Calculated properties

Within LAK on r²SCAN geometries, an In atom (neighbours O at 2.04, 2.07, 2.13 and 2.15 Å; nearest metal Zn at 3.14 Å; 2.51 Å from the defect) at an O vacancy holding one H (charge 0; as H on metal; the missing O was bonded to 1 In and 2 Ga; nearest metals In at 1.9 Å, Zn at 2.0 Å, In at 2.4 Å, In at 2.5 Å and Ga at 3.4 Å) in amorphous In-Ga-Zn oxide (In:Ga:Zn = 4:1:1) (remark: not checked against measurements; a learned potential made the glass; the structure isn't a minimum in HSE06; the isotropic part lacks core polarization; this form is never the stable one in HSE06) is found to have an isotropic hyperfine constant A_iso of ¹¹⁵In of -70.4 MHz, a ¹¹⁵In A-tensor principal value (smallest by absolute value) of -59.1 MHz, a principal hyperfine parameter Aii of ¹¹⁵In (second largest in magnitude) of -74.2 MHz and a largest-magnitude principal value of the ¹¹⁵In hyperfine tensor of -77.8 MHz.

An In atom (neighbours O at 2.11, 2.12, 2.13, 2.15 and 2.25 Å; nearest metal Zn at 2.99 Å; 2.02 Å from the defect) at an O vacancy holding one H (charge 0; as H on metal; the missing O was bonded to 2 In and 2 Zn; nearest metals In at 1.8 Å, In at 2.0 Å, In at 2.5 Å, Zn at 2.5 Å and Zn at 2.8 Å) in amorphous In-Ga-Zn oxide (In:Ga:Zn = 5:1:6) was studied in LAK on r²SCAN geometries (remark: not checked against measurements; a learned potential made the glass; it may ionize in a larger cell; the isotropic part lacks core polarization; this form is never the stable one in HSE06), where its isotropic hyperfine constant A_iso of ¹¹⁵In equals 736 MHz, its ¹¹⁵In A-tensor principal value (smallest by absolute value) equals 691 MHz, its principal hyperfine parameter Aii of ¹¹⁵In (second largest in magnitude) equals 694 MHz and its largest-magnitude principal value of the ¹¹⁵In hyperfine tensor equals 822 MHz.